Calculated properties

single gas-phase pair of neutral Te and Tl atoms, lowest potential curve found, separated-atom asymptote set to zero; scalar-relativistic r²SCAN (remark: not checked against measurements); interaction energy at a separation of 0.4 Å: 9007.3 eV; interaction energy at a separation of 0.45 Å: 6320.6 eV; interaction energy at a separation of 0.5 Å: 4594.5 eV; interaction energy at a separation of 0.6 Å: 2589.4 eV; interaction energy at a separation of 0.7 Å: 1506.3 eV; interaction energy at a separation of 0.8 Å: 912.4 eV
lone indium adatom on suspended monolayer 1H-MoSe2 with a molybdenum monovacancy; HSE06+rVV10 on r²SCAN+rVV10 geometries (remark: the same calculation in r2SCAN+rVV10 missed its lab check); adsorption energy at the most stable site, relative to the isolated atom (positive = bound): 5.26 eV; energy change from an adatom on the pristine sheet to the most stable site: -3.94 eV
Cu3Ti-type Cu3Sn, geometry optimized at the r²SCAN level, axis convention a < c < b; r²SCAN + spin-orbit coupling + Boltzmann transport with a constant relaxation time (remark: the same calculation in r2SCAN missed its lab check on Hall coefficients for a constant mean free path); ordinary Hall effect (OHE) coefficient in a weak a-axis magnetic field at 295 K (negative for electrons): 0.228 ×10⁻¹⁰ m³/C; ordinary Hall coefficient R0 at 295 K in a weak field parallel to b (negative for electron-like carriers): 0.508 ×10⁻¹⁰ m³/C; ordinary Hall coefficient R0 in the low-field limit (T = 295 K, H ∥ c, negative for electrons): 1.19 ×10⁻¹⁰ m³/C; directionally averaged low-field Hall coefficient R0 at T = 295 K: 0.642 ×10⁻¹⁰ m³/C
Al(CH3)2Br adsorbed on Mo(321); detailed balance with unit sticking on r²SCAN+rVV10//rev-vdW-DF2 (remark: the same calculation in rev-vdW-DF2 missed its lab check on binding energies; some starts fell apart, so it may be short-lived); desorption rate constant at 200 °C, log10(k/s⁻¹): -16.0; desorption rate constant at 300 °C, log10(k/s⁻¹): -10.0; desorption rate constant at 400 °C, log10(k/s⁻¹): -5.8
single gas-phase pair of neutral H and Pb atoms, most stable electronic state found; scalar-relativistic r²SCAN; highest occupied orbital eigenvalue εH at 0.7 Å: -5.14 eV; highest occupied orbital eigenvalue εH at 0.8 Å: -5.03 eV; highest occupied orbital eigenvalue εH at 0.9 Å: -4.60 eV; highest occupied orbital eigenvalue εH at 1 Å: -4.46 eV; highest occupied orbital eigenvalue εH at 1.1 Å: -4.35 eV; highest occupied orbital eigenvalue εH at 1.2 Å: -4.26 eV
orthorhombic HfSi2 (#63), nitrogen displaced off-center from the silicon lattice site, Si site, Wyckoff 4c, nearest neighbor Si, dNN = 2.39 Å; PBEsol + defect scattering theory (remark: not checked against measurements); Tr(Δρ0)/(3c) (c → 0): 36.6 μΩ cm per at.%
low-density non-crystalline InGaZnO4 (mass density 4.75 g/cm³), O atom (bonded to 1 In, 1 Ga and 2 Zn; 2.62 Å from the defect) at an O vacancy holding one H (charge -1; as H on metal; the missing O was bonded to 1 In, 1 Ga and 2 Zn; nearest metals Zn at 1.7 Å, Ga at 2.0 Å, Zn at 2.3 Å, In at 2.5 Å and Zn at 3.2 Å); r²SCAN (remark: such values missed their lab check; a learned potential made the glass; it may ionize in a larger cell; metals trap two of the electrons, and in HSE06 such forms are almost never as stable as charge +1); ¹⁷O C_Q: 2.84 MHz; EFG asymmetry parameter η: 0.28
reaction Ru(tmm)(CO)3* → Ru(tmm)(CO)2* + CO* on Ru(10-15), tmm: trimethylenemethane; harmonic transition-state theory on RPBE//rev-vdW-DF2 (remark: an earlier saddle may be higher; it probably has a faster way to split; the saddle is mainly another motion than the bond's breaking); log10(kf/s⁻¹) at 200 °C: 10.2; log10(kf/s⁻¹) at 300 °C: 10.6; log10(kf/s⁻¹) at 400 °C: 10.9; common logarithm of the rate constant of the back reaction in s⁻¹ per site, at 300 °C and unit coverages: 4.2; common logarithm of the reaction probability per molecule striking the surface from the gas at 300 °C: 0.0
β-Ga2O3 (C2/m) with Br on 5.56% of the O sites (3.2×10²¹ cm⁻³), periodic array of neutral dopants, site beside 3 Ga (1 of them tetrahedral), at the undoped r2SCAN lattice, no spin-orbit coupling; HSE06 on r²SCAN geometries (remark: not checked against measurements; forms that distort the whole host were lower); mean energy of the Br p level in the valence band (above the valence band edge): -0.16 eV; bottom of the Br p level in the valence band (above the valence band edge): -0.39 eV; top of the Br p level in the valence band (above the valence band edge): -0.05 eV; filling of the Br p level in the valence band: 100 %; share on Br of the Br p level in the valence band: 32 %
reaction Ir(MeCp)(chd)* → Ir(cyclo[CH2CHCHCHCHCH])(MeCp)* + H* on Ir(111) precovered with 5.6 NH per nm², 1.61 nm² cell, chd: 1,3-cyclohexadiene; optB88-vdW//rev-vdW-DF2 (remark: the same calculation in rev-vdW-DF2 missed its lab check on clean surfaces' barriers; the layer has a lower arrangement that the search missed; the search may have missed a lower arrangement of the layer); Ea from the adsorbed reactant: 1.37 eV; energy of the activated complex relative to the reactant in the gas phase: 0.17 eV
Cu, V_Cu-mediated Al_Cu diffusion, path: the lowest for long-range travel; PBEsol (remark: a rival form or path lies close; this method missed its lab check); migration volume (positive if pressure raises the barrier): 1.6 Å³; biaxial strain sensitivity of the activation energy for migration, (111) plane, tension positive, signed minimum over orientations: -24 meV/%; rate of change of the diffusion barrier with equibiaxial tensile strain in the (111) plane, highest value over orientations: -17 meV/%; min. dE_m/dε over orientations (uniaxial stress ∥ [100], tensile ε > 0): -63 meV/%; largest (most positive) strain coefficient of the migration energy among orientations, under uniaxial tension along [100]: 29 meV/%
Au_Mo defect in a free-standing 2H-MoTe2 monolayer; r²SCAN+rVV10 (remark: not checked against measurements); neutral defect formation energy E_f with respect to fcc gold and bcc molybdenum: 3.40 eV
bare TiN(100), C atom (in C3H5O2; bonded to 3 H and C) of reacted EtCOOH (split into C3H5O2 (on Ti) and H (on Ti)), coverage 0.86 per nm²; r²SCAN ΔSCF on r²SCAN+rVV10 geometries (remark: its lab check passed, but had no case like this; other products may be lower; the hole is probably overscreened in this small cell; a charge-transfer final state, so the main line may lie higher); Fermi-referenced C 1s XPS binding energy calibrated to a single measured peak: 286.26 eV
Al-site Zr at the [1-10] symmetric tilt Σ3 (111) grain boundary in CsCl-type NiAl, one impurity atom per 0.57 nm²; RPBE (remark: not checked against measurements); Rice-Wang embrittlement energy per solute atom, signed negative for embrittlers and positive for cohesion enhancers, solute at its lowest-energy site on either fracture surface: 0.01 eV
Gd–Ce co-doped polar o-phase HfO2 (Pca2_1) with Gd on 6.25% and Ce on 3.12% of cation sites, compensated by vacancies on 1.56% of O sites, unstressed, one Hf29Gd2CeO63 SQS, +P to −P along the lowest unconstrained path located, 32 f.u. switched; r²SCAN (remark: not checked against measurements); ferroelectric switching barrier: 53.6 meV per formula unit
GaAs, Si atom occupying an As lattice site paired with a vacancy on the As sublattice (Si_As–V_As), net charge 0 e; r²SCAN (remark: such values missed their lab check, which had only other elements; one k-point can split like atoms by about 0.3 eV); initial-state Ga 2p core-level shift ΔEB with respect to the perfect crystal for the atom at 1.6 Å from the defect centre: 0.12 eV; initial-state Ga 2p core-level shift ΔEB with respect to the perfect crystal for the atom at 3.0 Å from the defect centre: 0.45 eV; Ga 2p binding energy shift from the defect-free crystal in the initial-state approximation, for one atom 3.1 Å from the defect centre (lower value of 2 site types at this distance): -0.49 eV; initial-state chemical shift of the gallium 2p binding energy, referenced to the perfect lattice, for the atom with the higher value of 2 distinct kinds lying 3.1 Å from the centre of the defect: -0.39 eV; initial-state Ga 2p core-level shift ΔEB with respect to the perfect crystal for the atom at 3.5 Å from the defect centre: 0.70 eV; initial-state Ga 2p core-level shift ΔEB with respect to the perfect crystal for the atom at 3.8 Å from the defect centre: 0.45 eV
gaseous CoH(chd), name: (1,3-cyclohexadiene)hydridocobalt; ωB97M-V//ωB97X-D3(BJ) (remark: a ground state's spin is unsure); C(2p) character of the attached electron's orbital at the anion's equilibrium geometry: 72 %; H(1s) character of the attached electron's orbital at the anion's equilibrium geometry: 9 %; Co(3d) character of the attached electron's orbital at the anion's equilibrium geometry: 7 %; portion of the geometry-optimised anion's extra-electron orbital falling outside the shells occupied in the free atoms: 9 %; root-mean-square (RMS) radius of the orbital occupied by the extra electron in the geometry-optimized anion: 2.1 angstrom
bcc W(110)/C40 NbSi2(0001) interface, stack order bottom → top, 11:4 coincidence-lattice match, strained by at most 2.1%, twist angle 11° between consecutive crystals' close-packed rows; r²SCAN + Landauer transport (remark: this method missed its lab check on sharp joins of pure metals; an idealized interface); specific resistance (resistance × area): 2.84 fΩ m²; mean electron reflection probability for incidence from the lower W: 74.3 %; R̄ for electrons incident from the upper NbSi2: 41.8 %; area-normalized Landauer conductance: 0.2042 ×10¹⁵ S/m²
amorphous SiO2 film surface with an areal OH density of 4.1/nm², tris(dimethylamino)silane adsorbed, 1.45 nm² supercell, gas pressure 10 Pa; transition-state theory on rev-vdW-DF2//r²SCAN+rVV10 (remark: not checked against measurements; one patch of a glass that a learned potential made; the slab has a lower form); base-10 logarithm of the equilibrium fractional coverage of the intact adsorbate at 250 °C, without reactions: -5.1
clean W(110), MoO2Cl2 adsorbed on a full inhibitor layer of acetic acid (bound by AcOH → C2H3O2* + ½ H2; 7.4 per nm²), less one molecule per cell,, cell footprint 1.48 nm²; rev-vdW-DF2//r²SCAN+rVV10 (remark: not checked against measurements; the inhibitors move aside, over an unknown barrier); molecular ΔE_ads (negative for binding): -0.94 eV
indium zinc oxide (amorphous, 1 In per 3 Zn), Zn atom (bonded to 4 O; 3.48 Å from the defect) at interstitial H (charge -1; as H on metal; nearest metals Zn at 1.7 Å, Zn at 1.7 Å, In at 2.6 Å, Zn at 2.8 Å and Zn at 3.0 Å); r²SCAN (remark: such values missed their lab check; a learned potential made the glass; usually not the lowest form at this charge; includes a lasting rearrangement of the glass); QCC C_Q for Zn-67: 14.5 MHz; EFG asymmetry parameter η: 0.60
amorphous Ga-Zn oxide (Ga:Zn = 1:2), O atom (bonded to 1 Ga and 3 Zn; 2.92 Å from the defect) at an O vacancy (charge 0; the missing O was bonded to 4 Zn; nearest metals Zn at 1.5 Å, Zn at 1.5 Å, Zn at 1.8 Å, Ga at 2.9 Å and Zn at 3.0 Å); LAK on r²SCAN geometries (remark: such values missed their lab check; a learned potential made the glass); ¹⁷O C_Q: 2.57 MHz
gas-phase dissociative ionization e⁻ + AlH3(PMe3) → AlH2(PMe3) + H⁺ + 2 e⁻; PBE0-D3(BJ)//ωB97X-D3(BJ) (remark: not checked against measurements); reaction threshold energy from thermochemistry at 0 K: 17.02 eV
La-doped m-Hf0.5Zr0.5O2 (P21/c), 18.8 cat% La, with 4.69% compensating O vacancies, stress-free, Hf13Zr13La6O61 SQS supercell, one configuration; r²SCAN (remark: not checked against measurements; the polar phase is strongly distorted); relative energy with respect to the ferroelectric Pca2_1 phase: 11.5 meV per formula unit
MoSi2(10-11) surface reaction MoF3* → MoF2* + F* (hexagonal crystal structure, Si-terminated slab); harmonic transition-state theory on optB88-vdW//rev-vdW-DF2 (remark: the same calculation in rev-vdW-DF2 missed its lab check on barriers; the surface itself rearranges; a bond is so stretched that an adsorbate may be little more than its pieces; the saddle has no imaginary mode on a rigid slab; the barrier may be too low, as DFT didn't follow the whole path; the barrier may be far too high, as the path may not begin at the reactant's lowest pose; the path may not begin at the reactant's pose); log10(kf/s⁻¹) at 200 °C: 3.6; log10(kf/s⁻¹) at 300 °C: 5.1; log10(kf/s⁻¹) at 400 °C: 6.3
diamond cubic Si (Fd-3m), interstitial Nb, charge 0, spin 1/2, about C3v symmetry, nucleus: Nb with 10 Si at 2.45 to 2.81 Å, part of the defect and with the most spin; PBEsol on HSE06 geometries (remark: transition-metal guests' couplings missed their lab check; sensitive to the k-mesh; much of the isotropic part may be the PAW potential's error; the PAW potential put a test molecule's isotropic part far off; the orbital term is left out, and may be large); ⁹³Nb isotropic hyperfine coupling constant: -17.7 MHz
a free-standing (001) film of 6 cation layers cut from monoclinic (P21/c) HfO2, 1×2 cell, bare; r²SCAN+rVV10 (remark: this method missed its lab check); expansion (+) or contraction (−) of the 1–2 cation layer spacing relative to bulk (numbering starts at the outermost layer, both faces averaged): 0.8 %; expansion (+) or contraction (−) of the 2–3 cation layer spacing relative to bulk (numbering starts at the outermost layer, both faces averaged): 0.9 %; expansion (+) or contraction (−) of the 3–4 cation layer spacing relative to bulk (numbering starts at the outermost layer, both faces averaged): 0.9 %
near-interface O vacancy in SiO2/Si(001), 0.0 Å into the Si from interface 1, total charge 0, reaction: Si-Si + H2 → Si-H + H-Si; HISS (remark: one path at one site in one model; not checked against measurements); TS energy referenced to the separated reactants, neutral site and gas-phase H2: 2.53 eV
ZrO2 (P42/nmc), interstitial Si, with the pure elements as reservoirs; HSE06 (remark: a lower state may be missing; not checked against measurements); E_form (EF at midgap): -1.50 eV; favored charge state for the Fermi level at the gap center: 4 e; energy of formation for net charge +4 with the electron chemical potential at the VBM: -12.98 eV
amorphous In-Zn oxide (In:Zn = 1:2), Zn atom (neighbours O at 1.91, 1.95, 1.99 and 2.02 Å; nearest metal Zn at 2.91 Å; 2.35 Å from the defect) at interstitial H (charge 0; as H on metal; nearest metals Zn at 1.7 Å, In at 2.2 Å, Zn at 2.3 Å, Zn at 2.7 Å and In at 3.2 Å); HSE06 on r²SCAN geometries (remark: a learned potential made the glass; the structure isn't a minimum in HSE06; this form is never the stable one in HSE06); integrated s spin density within the atom's PAW sphere: -0.002 electrons; p-orbital spin population in the atom's PAW sphere: -0.003 electrons; l = 2 spin population in the atom's PAW augmentation sphere: 0.009 electrons
the gas-phase dissociation OsBr⁺ → Os + Br⁺; ωB97M-V//ωB97X-D3(BJ) (remark: not checked against measurements; includes a large, rough spin-orbit shift); energy change on dissociation at 0 K: 6.13 eV
RhAl (Pm-3m), randomly placed interstitial H atoms, 2.8 per 100 lattice sites; PBEsol; root-mean-square displacement of atoms from their ideal lattice positions: 0.05 angstrom; largest principal strain against the perfect crystal at equal volume (in any cell, uncertain by up to 2 points): 0.7 %; mean number of rhodium neighbours around an interstitial: 2